Calculated properties

We ran LAK on MgSc2V2Cd (space group Cmmm) and found that its density of electronic states g(E) within roughly 0.2 eV on either side of the Fermi level is 0.522 states/eV per atom.
We ran PBE on Pb2ZrFeO6 (space group Fm-3m) and found that its density of electronic states g(E) within roughly 0.2 eV on either side of the Fermi level is 0.376 states/eV per atom, its spin polarisation in the vicinity of the Fermi level is -99.99 % and its maximum local spin moment is 1.623 Bohr magnetons.
We ran r2SCAN on the Mo-Co-Al compound MoCo2Al (space group P4/mmm, no. 123) (remark: doubtful: it relaxed to a cell whose proportions differ from the given one's by over 8%) and found that its density of electronic states g(E) within roughly 0.2 eV on either side of the Fermi level is 0.478 states/eV per atom, its avg. Fermi velocity vF is 2.880 10⁵ m/s, its spin polarisation in the vicinity of the Fermi level is 83.51 %, its Hill shear modulus is 102.6 GPa, its Hill-averaged Young's modulus is 264.7 GPa and its C11 is 387.7 GPa.
When Ti3Mo3Al4 (space group Amm2) (+2.25% shear strain between [001] and [100]) is calculated with LDA, the density of electronic states g(E) within roughly 0.2 eV on either side of the Fermi level is 0.428 states/eV per atom, the strain energy is 3.125 meV/atom and the shearing stress (τ) is 2.965 GPa.
We ran rev-vdW-DF2 on NbSi4CGe4 (space group R3m, no. 160) and found that its density of electronic states g(E) within roughly 0.2 eV on either side of the Fermi level is 0.385 states/eV per atom.
We ran MS2 on the Co-Cu compound CoCu (space group R-3m, no. 166) (+1.5% uniaxial strain along [11-20]) and found that its density of electronic states g(E) within roughly 0.2 eV on either side of the Fermi level is 0.472 states/eV per atom, its avg. Fermi velocity vF is 5.663 10⁵ m/s, its spin polarisation in the vicinity of the Fermi level is -34.57 % and its maximum local spin moment is 1.820 Bohr magnetons.
When the Cd-Pd compound CdPd (space group Pm-3m, no. 221) is calculated with r2SCAN, the density of electronic states g(E) within roughly 0.2 eV on either side of the Fermi level is 0.381 states/eV per atom and the avg. Fermi velocity vF is 8.394 10⁵ m/s.
We ran LDA on zirconium molybdenum sulfide (ZrMoS4) (space group P2/m, no. 10) (at 8 GPa) and found that its density of electronic states g(E) within roughly 0.2 eV on either side of the Fermi level is 0.531 states/eV per atom.
When hafnium tantalum germanide (HfTaGe2) (space group P4/mmm, no. 123) is calculated with LDA, the density of electronic states g(E) within roughly 0.2 eV on either side of the Fermi level is 0.486 states/eV per atom, the avg. Fermi velocity vF is 5.109 10⁵ m/s, the Hill shear modulus is 66.80 GPa, the Hill-averaged Young's modulus is 175.1 GPa, the C11 is 241.1 GPa and the C12 is 180.1 GPa.
We ran PBEsol on Ti4C3N (space group R-3m, no. 166) (-0.75% biaxial strain in the (0001) plane) and found that its density of electronic states g(E) within roughly 0.2 eV on either side of the Fermi level is 0.211 states/eV per atom, its strain energy is 2.137 meV/atom and its average in-plane normal stress (+ tensile, − compressive) is -4.718 GPa.
When CrAs (space group P63/mmc) is calculated with optB88-vdW, the density of electronic states g(E) within roughly 0.2 eV on either side of the Fermi level is 0.618 states/eV per atom, the avg. Fermi velocity vF is 3.991 10⁵ m/s, the spin polarisation in the vicinity of the Fermi level is 23.66 % and the maximum local spin moment is 2.516 Bohr magnetons. Experiment gives CrAs (MnP type, Pnma) an ordered moment of 1.7 μB (for Cr, double-helical magnetic order).
We ran PBE on TiWCP (space group P-6m2) (+1% uniaxial strain along [0001]) and found that its density of electronic states g(E) within roughly 0.2 eV on either side of the Fermi level is 0.411 states/eV per atom, its strain energy is 0.927 meV/atom and its uniaxial stress (tension positive) is 2.443 GPa.
We ran vdW-DF on TiTaGe2Si2 (space group F222, no. 22) and found that its density of electronic states g(E) within roughly 0.2 eV on either side of the Fermi level is 0.345 states/eV per atom.
When TiMoCoAl (space group Pmmm) (+3% biaxial strain in the (010) plane) is calculated with WC, the density of electronic states g(E) within roughly 0.2 eV on either side of the Fermi level is 1.093 states/eV per atom, the avg. Fermi velocity vF is 3.023 10⁵ m/s, the strain energy is 20.85 meV/atom and the average in-plane normal stress (+ tensile, − compressive) is 7.849 GPa.
When Ti2GeO3 (space group P-6m2, no. 187) is calculated with PW91, the density of electronic states g(E) within roughly 0.2 eV on either side of the Fermi level is 0.664 states/eV per atom.
We ran PBEsol+D3 on the Cd-Ga compound Cd5Ga3 (space group Pmmm, no. 47) (remark: doubtful) and found that its density of electronic states g(E) within roughly 0.2 eV on either side of the Fermi level is 0.345 states/eV per atom.